1. amorphous HfO<sub>2</sub> with 6.7 F atoms/nm², Hf atom (bonded to 3 N and 5 C, and to F of the surface) of intact adsorbed HfCp(NMe2)3, θ = 0.84 nm⁻²: r2SCAN ΔSCF on r2SCAN+rVV10 geometries (remark: not checked against measurements; one small patch, and a learned potential made the glass; the surface is metastable, as it has a lower form; less sure for a transition metal in a compound) core-level Hf 4f7/2 binding-energy shift (relative to Hf bonded to 3 N and 5 C in gaseous HfCp(NMe2)3) 1.63 eV, initial-state part of the Hf 4f7/2 shift (relative to Hf bonded to 3 N and 5 C in gaseous HfCp(NMe2)3) 2.57 eV, final-state (screening) part of the Hf 4f7/2 shift (relative to Hf bonded to 3 N and 5 C in gaseous HfCp(NMe2)3) -0.94 eV
2. CHC* dissociation to C2* and H* on the Al/Rh-terminated RhAl(110) surface at a preadsorbed Al coverage of 15.8 nm⁻², periodic surface cell of 1.01 square nanometres: harmonic transition-state theory on rev-vdW-DF2 (remark: this method missed its lab check on clean surfaces' barriers; the surface itself rearranges) log10 of the backward rate constant in s⁻¹ (300 °C, per site at unit coverages) 5.2
3. amorphous In-Zn oxide (In:Zn = 1:3), Zn atom (bonded to 4 O and 1 H; to 4 O without the defect; 1.83 Å from the defect) at interstitial H (charge -1; as H on metal; nearest metals Zn at 1.5 Å, Zn at 1.8 Å, Zn at 2.1 Å, Zn at 2.7 Å and Zn at 3.1 Å): HSE06 on r2SCAN geometries (remark: such values missed their lab check; a learned potential made the glass; usually not the lowest form at this charge) quadrupole coupling C_Q of ⁶⁷Zn -18.9 MHz
4. alpha-cristobalite SiO<sub>2</sub> (101) surface, single silanol coverage 4.9 /nm², reaction O-H* + SbI3 → O-SbI2* + HI (first ligand exchange), 1.63 nm² simulation cell: transition-state theory on RPBE//r2SCAN+rVV10 (remark: r2SCAN+rVV10 missed its lab check on barriers; a higher saddle may lie on the way) log10 of the rate of crossing the barrier in s⁻¹ (from the gas at 1 Torr, per free site, 100 °C) -18.2, log10 of the rate of crossing the barrier in s⁻¹ (from the gas at 1 Torr, per free site, 200 °C) -14.5, log10 of the rate of crossing the barrier in s⁻¹ (from the gas at 1 Torr, per free site, 300 °C) -12.1, log10 of the rate of crossing the barrier in s⁻¹ (from the gas at 1 Torr, per free site, 400 °C) -10.4
5. SiH<sub>2</sub>F<sub>2</sub>(ads) → SiHF<sub>2</sub>(ads) + H(ads) on Ti<sub>5</sub>Si<sub>3</sub>(0001) with mixed Si/Ti termination: r2SCAN+rVV10//rev-vdW-DF2 (remark: the same calculation in rev-vdW-DF2 missed its lab check; run without spin, with rev-vdW-DF2's change with spin added; the program warned about an electronic state) activation barrier from the adsorbed reactant 0.86 eV, energy of the transition state relative to the gas-phase reactant -1.70 eV
6. vanadium nitride (P-6m2), diffusion of interstitial F, kick-out of N by F, fastest direction, nearly isotropic, 1 bar each of HF and H<sub>2</sub>, dilute limit, no compound formation: r2SCAN + harmonic transition-state theory (remark: not checked against measurements; a lower path may have been missed) log10 of the permeability in atoms/(m s) (100 °C) -100.4, log10 of the permeability in atoms/(m s) (400 °C) -47.7, log10 of the permeability in atoms/(m s) (800 °C) -23.2
7. interstitial H near the interface of pseudomorphic Si on Si0.75Ge0.25(001), 4.1 Å into the Si0.75Ge0.25 from interface 1, bonded to 2 Si at charge +1, bonded to 1 Si at charge -1, Fermi level at the VBM of Si0.75Ge0.25, against H2 molecules: HISS (remark: one site in one model; not checked against measurements) formation energy (charge +1) 0.85 eV, formation energy (charge 0) 1.80 eV, formation energy (charge -1) 2.40 eV
8. rutile (titanium dioxide), substitutional Hg impurity at the Ti site, M<sub>tot</sub> = 0 μ_B at q = 0, M<sub>tot</sub> = 1 μ_B at q = -1, metastable state at q = -1: DD-r2SCAN (remark: one charge is never the lowest (negative U); depends on the cell's size; the host also self-traps holes; such values missed their lab check) emission width at 0 K (hole capture at charge -1) 0.54 eV
9. reaction AlH(CH<sub>3</sub>)<sub>2</sub>* → AlH(CH<sub>3</sub>)* + CH<sub>3</sub>* on Al/Sc-terminated Al<sub>3</sub>Sc(111) precovered with 4.3 N(CH<sub>3</sub>)<sub>2</sub> per nm², periodic surface cell of 1.16 square nanometres: harmonic transition-state theory on RPBE//rev-vdW-DF2 (remark: the layer rearranges into a higher form than its reference, and a lower one may exist; the barrier may be far too high, as the path may not begin at the reactant's lowest pose; the surface itself rearranges) log10 of the backward rate constant in s⁻¹ (300 °C, per site at unit coverages) -4.6
10. amorphous ZrSiO4, reaction Zr-O + NH3 → Zr-NH2 + H-O of one molecule with one Zr-O bond, at one 2.24 Å bond picked as typical, with the attacked Zr bonded to 6 O, and the leaving O to 1 Si and 2 Zr at angles of 106° and 129° to the bond: r2SCAN+rVV10 (remark: not checked against measurements; a learned potential made the glass; other bonds change too; the search is unsure in glasses with a metal) energy of the molecule beside the bond before it reacts (relative to the free gas and the empty glass) -1.16 eV
11. cubic strontium titanate (Pm-3m), substitutional Li impurity at the Ti site, using elemental reference phases for the atomic chemical potentials: r2SCAN with HSE06 band edges (remark: not checked against measurements) formation energy with Fermi level in mid gap 7.00 eV, most stable charge with Fermi level in mid gap -3 e
12. monoclinic zirconia (P2<sub>1</sub>/c), substitutional Ti impurity at the Zr site, charge -1, spin 1/2, about C1 symmetry, nucleus: Zr with 7 O at 2.08 to 2.27 Å, 3.45 Å from the atom with the most spin: PBEsol on HSE06 geometries (remark: hardly checked against measurements for such a metal; the isotropic part is numerically unsure by about 3 MHz; the isotropic part lacks core polarization) isotropic ⁹¹Zr hyperfine coupling a -5.23 MHz
13. bare Cu<sub>2</sub>O(111) slab, etch step CF4(g) → CF3 (near the surface, with no covalent bond to it) + F (on 1 Cu), with the surface's Cu-Cu and Cu-Cu formed (CF4 breaking its C-F bond), lateral cell size: 1.24 nm²: HSE06-D3(BJ)//r2SCAN+rVV10 (remark: the surface is metastable, as it has a lower form) computed gap of the thin slab with its surface states (before the step) 2.05 eV, highest occupied level of the slab (before the step, relative to vacuum) -5.84 eV, lowest unoccupied level of the slab (before the step, relative to vacuum) -3.79 eV
14. amorphous InGaO_x (In/Ga = 1/2), O atom (bonded to 1 In and 2 Ga; 3.69 Å from the defect) at an O vacancy (charge +2; the missing O was bonded to 2 In and 2 Ga; nearest metals Ga at 2.3 Å, In at 2.4 Å, Ga at 2.4 Å, In at 2.4 Å and Ga at 3.3 Å): r2SCAN (remark: not checked against measurements; a learned potential made the glass; without the cell's charged background, about 0.2 eV higher per unit of positive charge; with the core hole its sign may differ) initial-state O 1s binding-energy shift (relative to its element's mean in the defect-free film) 0.21 eV, initial-state O 1s binding-energy shift (relative to the same atom without the defect) 0.12 eV
15. gaseous Zn(MeCp), name: (methylcyclopentadienyl)zinc: binary-encounter-Bethe (BEB) theory on G0W0 levels//ωB97X-D3(BJ) (remark: not checked against measurements) electron energy at the peak of the ionization cross section 74 eV
16. parallel bilayer of GaSe-type AlS in AbbA BccB stacking, stacking notation starts at the bottom, capitals mark anions: optB86b-vdW (remark: not checked against measurements) interlayer spacing between the facing atomic planes 3.181 Å, electrostatic potential step (vacuum above minus below) 9.7 mV, interlayer shear mode of rigid layers 20.1 cm-1, interlayer breathing mode of rigid layers 40.5 cm-1, mean electrostatic potential at the upper layer's atoms minus the lower's 8.7 mV